Calculated properties

Cu6TiZr2Hf3 (#35) by r2SCAN meta-GGA => volume 16.5 Å³ per atom
GaNbZrC (#187), P-6m2-ordered, unlike-pair fraction 0% by r2SCAN meta-GGA => formation energy -0.73 eV per atom
MgBa2SeO6 (#225), (001)-plane biaxial strain: -2.4% by MACE-MPA-0 (machine-learned potential) => volume 12.9 Å³ per atom
C2H5F6N2Sb (#14) by DFT-LDA => formation energy -1.27 eV per atom
Cu2Ge (#225) by rMS-RPBEl => volume 14.8 Å³ per atom
Al4Hf5 (#193) by HSEsol => density of states within about 0.4 eV of the Fermi level 0.598 states/eV per atom
Sn2Rh2YMg (#164), fixed MgYRh2Ge2 cell by MACE-MPA-0 (machine-learned potential) => elastic constant C44 72.70 GPa, Poisson's ratio (Hill average) 0.358, longitudinal speed of sound in a polycrystal 5.327 km/s, transverse speed of sound in a polycrystal 2.505 km/s, elastic Debye temperature 320.6 K
PbBiAsO5 (P-1) by HSE06 hybrid DFT => bulk modulus 30 GPa
AlGaCu2Se4 (#39), (001)-plane biaxial strain: +2.4% by LC-ωPBE => calculated band gap 5.48 eV [lab value: unstrained CuAl0.5Ga0.5Se2 (alloy): band gap = 2.21 eV (single crystal, 10 K, from A exciton series, wavelength-modulated reflectivity)]
PdMnFe2 (#225) by HSE06 hybrid DFT (remark: doubtful: the cells may be in different spin or electronic states, so their differences needn't come from the stated change) => net magnetic moment 2.79 μB per atom
Zn3Cu2Mn3 (#71) by r2SCAN meta-GGA => volume 13.6 Å³ per atom
BaLi4Sb2 (R-3m) by r²SCAN+D3(BJ) => calculated smallest direct gap 1.490 eV